Simulation summary

- B2NAs [P-4m2], uniaxially strained by +1.6% along [001]: GGA-PBEsol strain energy Es 2.953 meV atom⁻¹, uniaxial stress σ (positive in tension) 6.422 GPa
- CaRbH2F [P4/mmm], uniaxially strained by +0.8% along [100]: r²SCAN strain energy Es 0.195 meV atom⁻¹, uniaxial stress σ (positive in tension) 0.430 GPa
- coloradoite (HgTe), uniaxially strained by +2% along [111]: GGA-PBEsol strain energy Es 2.234 meV atom⁻¹, uniaxial stress σ (positive in tension) 1.075 GPa
- orthorhombic VInO4, shear strain of +1.5% between the [010] and [001] directions: r²SCAN strain energy Es 0.466 meV atom⁻¹, σ_shear 0.734 GPa
- CaO, ε_biax = -2% in the (110) plane: GGA-PBEsol strain energy Es 9.199 meV atom⁻¹, mean in-plane stress σ∥ (positive = tensile) -5.282 GPa
- InZn2AgSe4 [I-42m], under biaxial strain of -4.5% in the (001) plane, other dimensions fixed: r²SCAN strain energy Es 43.74 meV atom⁻¹, mean in-plane stress σ∥ (positive = tensile) -6.830 GPa
- wurtzite CdSe [P63mc], -1.5% biaxial strain in the (11-20) plane: PET-OMat-S (machine-learned potential) strain energy Es 2.846 meV atom⁻¹, mean in-plane stress σ∥ (positive = tensile) -1.004 GPa
- MoPt2-type Pt2V, under biaxial strain of -2.25% in the (010) plane, other dimensions fixed: PET-OMAD-S (machine-learned potential) strain energy Es 27.33 meV atom⁻¹, mean in-plane stress σ∥ (positive = tensile) -14.61 GPa
- AlInMgTe4 [I-4], ε = +2% along [100], all other strain components zero: r²SCAN strain energy Es 1.633 meV atom⁻¹, uniaxial stress σ (positive in tension) 0.756 GPa
- RbCsHCl [R3m], ε_biax = +1.6% in the (0001) plane: PET-OMat-S (machine-learned potential) strain energy Es 0.846 meV atom⁻¹, mean in-plane stress σ∥ (positive = tensile) 0.252 GPa
- wurtzite ZnSe [P63mc], ε_biax = -3% in the (10-10) plane: PET-OMAD-S (machine-learned potential) strain energy Es 14.56 meV atom⁻¹, mean in-plane stress σ∥ (positive = tensile) -3.501 GPa
- ZnBeTe2 [R3m], ε_biax = +1.5% in the (0001) plane: DFT-LDA strain energy Es 4.119 meV atom⁻¹, mean in-plane stress σ∥ (positive = tensile) 1.811 GPa
- Al2B3N5 [Imm2], -1% biaxial strain in the (001) plane: GGA-PBEsol strain energy Es 2.643 meV atom⁻¹, mean in-plane stress σ∥ (positive = tensile) -5.457 GPa
- Ba2GeO4 [I4/mmm], +2% uniaxial strain along [001], other dimensions held: r²SCAN strain energy Es 2.817 meV atom⁻¹, uniaxial stress σ (positive in tension) 2.855 GPa
- In3AlP2AsSb [P1], ε = +2% along [010], all other strain components zero: GGA-PBEsol strain energy Es 2.883 meV atom⁻¹, uniaxial stress σ (positive in tension) 1.718 GPa
- Hg4CdSe3Te2 [Imm2], ε_biax = +1.6% in the (001) plane: HSE strain energy Es 2.236 meV atom⁻¹, mean in-plane stress σ∥ (positive = tensile) 0.701 GPa
- Sn2Si3C4Ge [P3m1], -0.5% uniaxial strain along [11-20]: PET-MAD-S 1.6 (machine-learned potential) strain energy Es 0.239 meV atom⁻¹, uniaxial stress σ (positive in tension) -1.088 GPa
- Ag2KSbSe4 [I-42m], ε_biax = +0.5% in the (100) plane: MACE-MPA-0 (machine-learned potential) strain energy Es -0.015 meV atom⁻¹, mean in-plane stress σ∥ (positive = tensile) 0.034 GPa
- Al3GaP2Sb2 [R3m], shear strain of +3.6% between the [11-20] and [1-100] directions: GAM strain energy Es 3.559 meV atom⁻¹, σ_shear 1.289 GPa
- SbNbO4 [Cmc21], ε_biax = +1.6% in the (001) plane: GGA-PBEsol strain energy Es 4.690 meV atom⁻¹, mean in-plane stress σ∥ (positive = tensile) 3.360 GPa
- hexagonal Mg3BN3, ε_biax = +0.5% in the (11-20) plane: PET-OMat-S (machine-learned potential) strain energy Es 0.339 meV atom⁻¹, mean in-plane stress σ∥ (positive = tensile) 0.864 GPa
- Mg3Cd2S2Te3 [R3m], under biaxial strain of +2% in the (0001) plane, other dimensions fixed: rSCAN strain energy Es 6.851 meV atom⁻¹, mean in-plane stress σ∥ (positive = tensile) 1.867 GPa
- TaSc2LiO6 [R3], ε_biax = +1.5% in the (0001) plane: GGA-PBEsol strain energy Es 4.938 meV atom⁻¹, mean in-plane stress σ∥ (positive = tensile) 4.554 GPa
- CdI2-type NiO2, uniaxially strained by -1.6% along [1-100]: rVV10 (remark: doubtful: it relaxed to a cell whose proportions differ from the given one's by over 8%) strain energy Es 2.468 meV atom⁻¹, uniaxial stress σ (positive in tension) -4.818 GPa
- Zr3Mg [I4/mmm], ε_biax = +1.5% in the (001) plane: DFT-LDA strain energy Es 4.429 meV atom⁻¹, mean in-plane stress σ∥ (positive = tensile) 2.192 GPa
- GeSi3 [P-4m2], +0.75% biaxial strain in the (001) plane: rSCAN strain energy Es 1.260 meV atom⁻¹, mean in-plane stress σ∥ (positive = tensile) 1.288 GPa
- TiSiC2 [P-4m2], uniaxially strained by -0.5% along [110]: GGA-PBEsol strain energy Es 0.075 meV atom⁻¹, uniaxial stress σ (positive in tension) -0.364 GPa
- GaIn2Y2N5 [R-3m], ε_biax = -2.25% in the (10-10) plane: CHGNet 0.3.0 (machine-learned potential) strain energy Es 5.358 meV atom⁻¹, mean in-plane stress σ∥ (positive = tensile) -3.426 GPa
- Be4SO3 [Amm2], ε_biax = -1% in the (001) plane: GGA-PBEsol strain energy Es 1.829 meV atom⁻¹, mean in-plane stress σ∥ (positive = tensile) -3.363 GPa
- Ga2AlAg3O6 [C2/m], uniaxially strained by +1% along [001]: MS1 strain energy Es 0.795 meV atom⁻¹, uniaxial stress σ (positive in tension) 2.405 GPa
- SnCu3 [P63/mmc], ε_biax = -1.5% in the (11-20) plane: r2SCAN+rVV10 (remark: doubtful) strain energy Es 3.110 meV atom⁻¹
- orthorhombic SnCd2O4, uniaxially strained by +2.25% along [001]: PET-MAD-S 1.6+D3(BJ) (machine-learned potential) strain energy Es 4.003 meV atom⁻¹, uniaxial stress σ (positive in tension) 4.506 GPa